Computed values

At the RPBE on r2SCAN geometries level, the recoil ejection of AlBr2 from the surface of initially bare Al(111), then modified (added Br: 10.9 per nm²) (kick along the outward normal to the group AlBr2 as a whole, which has 2 Al-Br bonds to the surface and whose Al lies 2.06 Å below the highest atom, 0.83 nm² cell at 0 K) (remark: the same calculation in r2SCAN missed its lab check on differences between elements' cohesive energies) shows a frozen-atom removal energy (to take neutral AlBr2 far away with every atom frozen) of 2.28 eV.
At the r2SCAN level, the recoil ejection of H from the surface of initially bare Si(100), with buckled dimers (p(2×2)), then modified (added HCl: 3.4 per nm²) (kick along the outward normal to the H atom, which has 1 H-Si bond to the surface and lies 0.52 Å below the highest atom, 1.18 nm² cell at 0 K) (remark: this method missed its lab check on differences between elements' cohesive energies) shows a frozen-atom removal energy (to take neutral H far away with every atom frozen) of 3.52 eV.
According to r2SCAN+rVV10 on r2SCAN geometries, the recoil ejection of CuN from the surface of N-modified Cu(111) (4.6 N nm⁻² added to the bare surface) (outward-normal kick to the whole CuN group incl. shared ligands, 8 Cu-Cu, 1 Cu-N and 3 N-Cu bonds to the surface, Cu 0.27 Å below the highest atom, 0.66 nm² cell, 0 K) (remark: the same calculation in r2SCAN missed its lab check on differences between elements' cohesive energies) has a frozen-atom removal energy (to take neutral CuN far away with every atom frozen) of 7.44 eV.
At the r2SCAN+rVV10 on r2SCAN geometries level, the recoil ejection of O from the surface of fluorinated wurtzite ZnO(0001), with 5.6 bridging F per nm² (primary knock-on atom O, 1.69 Å deeper than the outermost atom, 4 O–Zn bonds to the slab, directed along the normal toward vacuum, 1.08 nm² cell, 0 K) (remark: not checked against measurements) shows a frozen-atom removal energy (to take neutral O far away with every atom frozen) of 7.06 eV.
According to HSE06 on r2SCAN geometries, the recoil ejection of SiF2 from the surface of rearranged form of amorphous SiO2 with free OH, then modified (added HF: 5.5 per nm²) (kick along the outward normal to the group SiF2 as a whole, which has 2 Si-O bonds to the surface and whose Si lies 2.10 Å below the highest atom, 1.45 nm² cell at 0 K) (remark: not checked against measurements; a learned potential made the glass) has a frozen-atom removal energy (to take neutral SiF2 far away with every atom frozen) of 10.28 eV.
At the r2SCAN+rVV10 on r2SCAN geometries level, the recoil ejection of HfF5 from the surface of amorphous HfO2 with 2 F substituted for each O at 7.5 per nm², from the bare surface (outward normal recoil on the HfF5 moiety as a whole, bridging ligands shared with neighbours included, surface coordination 2 Hf-F/4 F-Hf, Hf 1.82 Å down from the highest atom, 1.19 nm² surface cell, 0 K) (remark: not checked against measurements; a learned potential made the glass) shows a frozen-atom removal energy (to take neutral HfF5 far away with every atom frozen) of 15.03 eV.
At the r2SCAN level, the recoil ejection of TiF from the surface of fluorinated anatase TiO2(001), with 4.7 terminal F per nm² (recoil group: whole TiF, direction: outward normal, Ti-O bonds to surface: 4, depth of group's Ti below highest atom: 1.45 Å, cell: 1.28 nm², temperature: 0 K) (remark: not checked against measurements) shows a frozen-atom removal energy (to take neutral TiF far away with every atom frozen) of 16.64 eV.
At the r2SCAN+rVV10 on r2SCAN geometries level, the recoil ejection of Mo from the surface of S-modified Mo(110) (1.2 S nm⁻² added to the bare surface) (Mo kicked along the outward surface normal, bonded to the surface by 10 Mo-Mo and 1 Mo-S bonds, 1.66 Å beneath the topmost atom, 0.84 nm² supercell, T = 0 K) (remark: the same calculation in r2SCAN missed its lab check on differences between elements' cohesive energies) shows a frozen-atom removal energy (to take neutral Mo far away with every atom frozen) of 7.72 eV.
At the r2SCAN+rVV10 on r2SCAN geometries level, the recoil ejection of AlF from the surface of non-crystalline Al2O3 with OH, rearranged, then with 5.4 fluorine per nm² replacing OH (kick along the outward surface normal applied to AlF as a unit, 2 Al-O and 2 Al-F surface bonds, Al 1.39 Å beneath the topmost atom, 1.11 nm² supercell, T = 0 K) (remark: not checked against measurements; a learned potential made the glass) shows a frozen-atom removal energy (to take neutral AlF far away with every atom frozen) of 12.99 eV.
At the HSE06 on r2SCAN geometries level, the recoil ejection of F from the surface of AlN(10-10), with one F on each top Al and one H on each top N (kick along the outward normal to the F atom, which has 1 F-Al bond to the surface and is outermost, 0.93 nm² cell at 0 K) (remark: not checked against measurements) shows a frozen-atom removal energy (to take neutral F far away with every atom frozen) of 6.95 eV.
At the r2SCAN+rVV10 on r2SCAN geometries level, the recoil ejection of Ru from the surface of O-modified Ru(0001) (5.3 O nm⁻² added to the bare surface) (Ru kicked along the outward surface normal, bonded to the surface by 9 Ru-Ru and 2 Ru-O bonds, 1.21 Å beneath the topmost atom, 0.76 nm² supercell, T = 0 K) (remark: the same calculation in r2SCAN missed its lab check on differences between elements' cohesive energies) shows a frozen-atom removal energy (to take neutral Ru far away with every atom frozen) of 9.16 eV.
According to r2SCAN, the recoil ejection of SiO from the surface of Si0.5Ge0.5(100)-(2×1):H, one H per dimer atom, with an added O areal density of 13.1 nm⁻² (outward normal recoil on the SiO moiety as a whole, bridging ligands shared with neighbours included, surface coordination 3 Si-O/1 O-Si, Si 4.83 Å down from the highest atom, 1.22 nm² surface cell, 0 K) (remark: not checked against measurements) has a frozen-atom removal energy (to take neutral SiO far away with every atom frozen) of 15.78 eV.